crystal & space group & system & method & volume per atom [A^3/atom] \\
\hline
Hg6STe5 & C222 & - & LDA & 32.2 \\
CdGa4P4Se & R3m & -0.5% uniaxial strain along [0001] & r2SCAN & 21.6 \\